First-principles data

hybrid DFT (HSE06) run on zinc blende BN, boron-site manganese (Mn_B), charge 0, spin 2, about D2d symmetry, nucleus: Mn with 4 N at 1.81 to 1.82 Å, part of the defect and with the most spin (remark: transition-metal guests' couplings missed their lab check; the ground state is unsure; the orbital term is left out, and may be large) finished: ⁵⁵Mn principal hyperfine coupling constant of smallest magnitude = -53.3 MHz, ⁵⁵Mn principal hyperfine coupling constant of intermediate magnitude = -85.8 MHz, strongest principal component of the manganese-55 hyperfine interaction = -85.8 MHz, core-polarization contribution to the ⁵⁵Mn isotropic hyperfine constant = -207 MHz
hybrid DFT (HSE06) run on wurtzite GaN, indium–manganese defect pair (In_Ga–Mn_Ga), charge 0, spin 2, about Cs symmetry, nucleus: Mn with 4 N at 1.92 to 2.03 Å, part of the defect and with the most spin (remark: transition-metal guests' couplings missed their lab check; the orbital term is left out, and may be large) finished: ⁵⁵Mn principal hyperfine coupling constant of smallest magnitude = -55.0 MHz, ⁵⁵Mn principal hyperfine coupling constant of intermediate magnitude = -108 MHz, strongest principal component of the manganese-55 hyperfine interaction = -129 MHz, core-polarization contribution to the ⁵⁵Mn isotropic hyperfine constant = -234 MHz